## Y2BaSi2O7F2 [P-1]
r2SCAN results
shear modulus G: 54 GPa
Young's modulus E: 135 GPa